First-principles data

crystal; symmetry; system; method; remark; result
In4Al2Ba3; C2/m; in the unit cell of Sr3Al2In4; r2SCAN; -; mean density of states in a window of roughly ±0.2 eV centred on E_F 0.436 states/eV per atom
Al4SrBaS8; C222; -2% (100) biaxial strain; PBEsol; -; volume per atom 23.2 Å3/atom
SnIn2AgAu2; R3m; (0001)-plane biaxial strain: -3.6%, cell clamped out of plane; PBEsol; -; "mean density of states in a window of roughly ±0.2 eV centred on E_F 0.310 states/eV per atom; mean biaxial stress (tension positive) -7.718 GPa"
NiIr2; P-3m1; +0.75% (11-20) biaxial strain; r2SCAN+rVV10; -; "mean density of states in a window of roughly ±0.2 eV centred on E_F 1.183 states/eV per atom; average v_F 4.249 10⁵ m/s; strain energy 3.043 meV atom⁻¹; mean biaxial stress (tension positive) 4.938 GPa"
SnPb4Se5; R-3m; -; PBEsol; -; ΔE_f -0.52 eV/atom
Li4Pt5; I4/mmm; -; GAM; -; volume per atom 15.5 Å3/atom
Pt3Tl7; Im-3m; -; MACE-MPA-0 (machine-learned potential); -; ΔE_f -0.06 eV/atom
Mg3HfTi2Pt6; Cmmm; -; AM05; doubtful: it includes the strain energy of another functional's geometry; ΔE_f -0.87 eV/atom